Simulation summary

According to r2SCAN, CsBiV2O7 (Pmc21) has a largest on-site spin moment of 0.000 μB. According to PBE+U, Ca2VNi3O8 (P2/c) has a largest on-site spin moment of 1.740 μB.